When n = 2 Ruddlesden–Popper Ti₂Sr₃O₇ is calculated with GGA-PBEsol, the calculated density is 5.12 g/cm3 and the energy above the convex hull of competing phases is -2 meV atom⁻¹.

When V₃CP in Cmcm is calculated with GGA-PBEsol, the calculated density is 5.92 g/cm3, the energy above the convex hull of competing phases is 2 meV atom⁻¹ and the density of states at the Fermi energy is 0.72 per eV per atom.

When LaInO in P4/nmm is calculated with r²SCAN, the calculated density is 6.02 g/cm3, the energy above the convex hull of competing phases is 74 meV atom⁻¹, the cohesive energy E_c is 5.29 eV per atom and the density of states at the Fermi energy is 0.47 per eV per atom.

We ran r²SCAN on PrRbO₂ in R-3m and found that its calculated density is 5.55 g/cm3 and its energy above the convex hull of competing phases is -105 meV atom⁻¹.